Computed values

Within vdW-DF-cx, ZrGeO4 (zirconium orthogermanate) [P4/nbm, no. 125] (remark: doubtful: it includes the strain energy of another functional's geometry) is found to have a formation energy per atom of -2.7 eV atom⁻¹.
Within PBE+D3(BJ), Ga4Se3S [Pm] is found to have a formation energy per atom of -0.6 eV atom⁻¹.
InAlPAs [Pmm2] was studied in DFT (PBE), where its V/N equals 25 Å³ per atom.
Bi4P2Te5Se [P3m1] was studied in optB88-vdW, where its V/N equals 31 Å³ per atom.
Within DFT (PBEsol), Mg3ZnO4 [Pmm2, no. 25] (+1.5% biaxial strain in the (010) plane) is found to have a unit-cell edge length a of 3.544 Å, a lattice parameter b of 4.186 Å, a cell parameter along the c axis of 6.115 Å, a density of 3.703 g/cm³, a mean nearest-neighbor separation of 2.037 Å and a shortest center-to-vertex distance in the O coordination polyhedron of 2.029 Å.
TiTaW2 [P4/mmm] was studied in DFT (PBEsol), where its ⟨ρλ⟩ (orientational average) equals 4.704 10⁻¹⁶ Ω m², its basal-plane ρλ equals 4.789 10⁻¹⁶ Ω m², its ρλ along the c-axis equals 4.543 10⁻¹⁶ Ω m², its Hill-averaged Poisson ratio equals 0.369, its longitudinal wave velocity of the polycrystalline aggregate equals 4.587 km/s and its polycrystalline transverse sound velocity equals 2.089 km/s.
Hf3SnO8 [I-42m, no. 121] was studied in revPBE, where its formation energy per atom equals -2.9 eV atom⁻¹.
In3Ga5P8 [Pm, no. 6] was studied in r2SCAN meta-GGA, where its computed lowest direct band-gap energy E_dir equals 1.550 eV.
Within DFT (PBEsol), Ta2Nb3N5 [P-6m2, no. 187] (-1.2% biaxial strain in the (0001) plane) is found to have a V/N of 10 Å³ per atom.
AlWMo2 [P2/m, no. 10] (+1.6% biaxial strain in the (100) plane) was studied in EAM (force field), where its V/N equals 17 Å³ per atom.
Within DFT (PBEsol), Ti2TaNbW4 [P2/m, no. 10] (-0.75% uniaxial strain along [100]) is found to have a maximum distance from Ti to its first-shell neighbors of 2.756 Å and a mean transverse strain ε_trans of 0.270 %.
An ultrathin sheet of HfWSe4 was studied in HSE06 hybrid DFT, where its computed VBM–CBM gap equals 0.0 eV.